According to r²SCAN, H_i⁰ in In5Ga3Te8 (I4/mmm, no. 139) (32 atoms per supercell) has a near-Fermi-level density of states (DOS, window half-width ≈ 0.4 eV) of 0.364 states/eV per atom.
According to LDA, Rh_Al⁰ in Ca2RhAl3 (R-3m, no. 166) (24 atoms per supercell) has a near-Fermi-level density of states (DOS, window half-width ≈ 0.4 eV) of 0.570 states/eV per atom.
According to SOGGA, Pd4Pt4Si (Cm, no. 8) has a near-Fermi-level density of states (DOS, window half-width ≈ 0.4 eV) of 0.932 states/eV per atom.
According to LDA, a neutral Cs vacancy in Cs2KCdF6 (C2/m) (30-atom cell) has a near-Fermi-level density of states (DOS, window half-width ≈ 0.4 eV) of 0.682 states/eV per atom.
According to r2SCAN+SOC, V3Ag2SbS6 (P31m, no. 157) has a near-Fermi-level density of states (DOS, window half-width ≈ 0.4 eV) of 0.533 states/eV per atom.
At the HSE level, Ir substituting for Rh in SrRhZnIn (R3m) (1 in 8) shows a near-Fermi-level density of states (DOS, window half-width ≈ 0.4 eV) of 0.447 states/eV per atom.
According to BLYP, WB2 (R-3m, no. 166) has a near-Fermi-level density of states (DOS, window half-width ≈ 0.4 eV) of 0.280 states/eV per atom.
According to HSE03, v_C⁰ (site 2 of 3) in HfZrCN (P3m1, no. 156) (36 atoms per supercell) has a near-Fermi-level density of states (DOS, window half-width ≈ 0.4 eV) of 0.221 states/eV per atom.
According to r²SCAN, Sc_Ba in Ba2Nb5O9 (P4/mmm, no. 123) (sublattice concentration 1/4) has a near-Fermi-level density of states (DOS, window half-width ≈ 0.4 eV) of 0.206 states/eV per atom.
According to TASK, Sn_Sb (site 1 of 2) in Ca8BiSb5 (I-4, no. 82) (sublattice concentration 1/10) has a near-Fermi-level density of states (DOS, window half-width ≈ 0.4 eV) of 0.457 states/eV per atom.
When Ni0.8Mo0.2 (alloy, Fm-3m) is measured, the Young's modulus is 189 GPa (film, electrodeposited, 29 wt% Mo, about 6 nm grains, nanoindentation). According to GGA-PBEsol, MoNi4 (I4/m) has a near-Fermi-level density of states (DOS, window half-width ≈ 0.4 eV) of 1.078 states/eV per atom, a Hill shear modulus of 102.8 GPa, an E_VRH of 271.8 GPa, an elastic constant C11 of 359.6 GPa, an elastic constant C12 of 187.1 GPa and an elastic constant C13 of 212.3 GPa.
According to r2SCAN+SOC, Li_Mg in Mg2Hf2Ti (I4/mmm, no. 139) (sublattice concentration 1/10) has a near-Fermi-level density of states (DOS, window half-width ≈ 0.4 eV) of 0.764 states/eV per atom.
According to r²SCAN, In_Sn⁰ in Y2In5Sn (Pbam, no. 55) (32 atoms per supercell) has a near-Fermi-level density of states (DOS, window half-width ≈ 0.4 eV) of 0.391 states/eV per atom.
At the r²SCAN level, Ti_Ge⁰ (next to 5 Ge, 2 Mo and 3 Ti) in TiMo2Ge6 (C222, no. 21) (36 atoms per supercell) shows a near-Fermi-level density of states (DOS, window half-width ≈ 0.4 eV) of 0.374 states/eV per atom.
According to HSE, Cd_Fe in D019 Fe3Sn (sublattice concentration 1/18) has a near-Fermi-level density of states (DOS, window half-width ≈ 0.4 eV) of 0.325 states/eV per atom, a near-E_F spin polarization of -33.79 %, a net μ_spin per cell of 49.55 Bohr magnetons and a largest single-site spin moment (m_max) of 3.108 Bohr magnetons.
According to mBEEF, Mg2Ga (P31c, no. 159) has a near-Fermi-level density of states (DOS, window half-width ≈ 0.4 eV) of 0.335 states/eV per atom.
At the r²SCAN level, Zr4N (Pm-3m) shows a near-Fermi-level density of states (DOS, window half-width ≈ 0.4 eV) of 0.804 states/eV per atom.
According to v2-sregTM, S_C (site 1 of 2) in V4GaC3 (P6_3/mmc, no. 194) (dopant: S, 5.56%) has a near-Fermi-level density of states (DOS, window half-width ≈ 0.4 eV) of 0.477 states/eV per atom.
According to r²SCAN, Hf_Cu⁰ (13-fold site) in HfTi3Cu2 (P4mm, no. 99) (24 atoms per supercell) has a near-Fermi-level density of states (DOS, window half-width ≈ 0.4 eV) of 0.851 states/eV per atom.
At the LDA level, Mg9In2Sn (P4/mmm) shows a near-Fermi-level density of states (DOS, window half-width ≈ 0.4 eV) of 0.370 states/eV per atom.
According to HSE, Zn_Si (next to 6 Hf and 2 Si) in HfSi2 (C2/c, no. 15) (sublattice concentration 1/20) has a near-Fermi-level density of states (DOS, window half-width ≈ 0.4 eV) of 0.170 states/eV per atom.
At the r²SCAN level, Al_Cu⁰ (site 2 of 2) in TiCu6Al6 (C2/m, no. 12) (26 atoms per supercell) shows a near-Fermi-level density of states (DOS, window half-width ≈ 0.4 eV) of 0.291 states/eV per atom.
At the HSE level, O_N (site 1 of 2) in Hf2ZrN2 (R3m, no. 160) (sublattice concentration 1/14) shows a near-Fermi-level density of states (DOS, window half-width ≈ 0.4 eV) of 0.416 states/eV per atom.
At the rMS-RPBEl level, CaYTeSe (R3m, no. 160) shows a near-Fermi-level density of states (DOS, window half-width ≈ 0.4 eV) of 0.386 states/eV per atom.
According to GGA-PBEsol, Mg4Ag4Zn7Ga (C2, no. 5) (large pair separation) has a near-Fermi-level density of states (DOS, window half-width ≈ 0.4 eV) of 0.290 states/eV per atom.
At the r2SCAN-L level, a neutral Ba interstitial in Ba2PdAu6Si (R-3m) (30-atom cell) shows a near-Fermi-level density of states (DOS, window half-width ≈ 0.4 eV) of 0.398 states/eV per atom.
At the HISS level, Pd6HfGe4 (P-6m2) shows a near-Fermi-level density of states (DOS, window half-width ≈ 0.4 eV) of 0.227 states/eV per atom.
At the r²SCAN level, Si_Ge⁰ (site 1 of 2) in GeSi3C3Sn (P3m1, no. 156) (48 atoms per supercell) shows a near-Fermi-level density of states (DOS, window half-width ≈ 0.4 eV) of 0.115 states/eV per atom.
At the LDA level, Pd2AuSe3 (P-3m1, no. 164) shows a near-Fermi-level density of states (DOS, window half-width ≈ 0.4 eV) of 0.375 states/eV per atom.
At the GGA-PBEsol level, Sc_Zr (site 1 of 2) in MgZr6Sn (P-6m2, no. 187) (sublattice concentration 1/18) shows a near-Fermi-level density of states (DOS, window half-width ≈ 0.4 eV) of 0.941 states/eV per atom.
At the optB88-vdW level, Sb_Ir (site 1 of 2) in Ir2Si (Pnma, no. 62) (sublattice concentration 1/16) shows a near-Fermi-level density of states (DOS, window half-width ≈ 0.4 eV) of 0.492 states/eV per atom.
According to GGA-PBEsol, Pt_Cu (site 1 of 3) in Ca4Cu3Al (Pmm2, no. 25) (sublattice concentration 1/12) has a near-Fermi-level density of states (DOS, window half-width ≈ 0.4 eV) of 0.646 states/eV per atom.